crystal & space group & method & remark & harmonic average of the effective mass of holes over crystal directions [m_e] \\
\hline
IrCo$_{3}$Sb$_{4}$Te$_{4}$ & R3, no. 146 & LDA+U & doubtful: the gap is so narrow that the bands may be inverted & 0.250 \\
Li6AsSb & P-6m2 & TASK & - & 0.479 \\
As$_{4}$SeS$_{3}$Cl$_{4}$ & Cm, no. 8 & optB88-vdW & - & 1.905 \\
AgCsC$_{2}$ & P4/mmm, no. 123 & r²SCAN & doubtful & 0.889 \\
PbTlBr$_{3}$ & R3c, no. 161 & r2SCAN+rVV10 & - & 0.485 \\
Rb2RuO2Cl4 & I4/mmm & r²SCAN & doubtful & 3.023 \\
NaAsS$_{2}$ & R$\bar{3}$m, no. 166 & r²SCAN & doubtful & 0.879 \\
ordered PbHf$_{0.5}$Zr$_{0.5}$O$_{3}$ & Imm2, no. 44 & TASK & - & 1.328 \\
ordered Zn$_{0.5}$Cd$_{1.5}$InPN$_{4}$ & P1, no. 1 & r2SCAN+D4 & - & 1.076 \\
Mg3Zn2O5 & C2/m & MS0 & doubtful & 0.996 \\
PdHfGe & F$\bar{4}$3m, no. 216 & vdW-DF2 & - & 0.393 \\
ordered In$_{0.2}$Ga$_{0.6}$Al$_{0.2}$P & R3m, no. 160 & rev-vdW-DF2 & - & 0.275 \\